First-principles data

Q: What does r2SCAN+rVV10 give for ordered ThSe1.5S0.5 (Pmc21)?
A: The volume is 24.5 Å³ per atom.

Task: estimate the HSE result for AgBi(SeO4)2 (I-4).
Answer: volume 13.0 Å³ per atom

Q: What does r2SCAN+rVV10 give for the lithium neodymium selenide LiNdSe2 (P3m1)?
A: The volume is 27.0 Å³ per atom.

Task: estimate the r²SCAN result for BaPrMn2O5 (P4/mmm).
Answer: volume 13.5 Å³ per atom

Task: estimate the r²SCAN result for PbGeS3 (P21/c).
Answer: volume 26.0 Å³ per atom

Task: estimate the r²SCAN result for ordered K0.5Li0.5F (Pna21).
Answer: volume 14.0 Å³ per atom

Q: What does GGA-PBE give for the strontium beryllium silicide SrBeSi (P63/mmc)?
A: The volume is 21.5 Å³ per atom.

Q: What does PBE+U give for the lithium chromium vanadium oxide LiCrVO3 (C2/m)?
A: The volume is 9.5 Å³ per atom.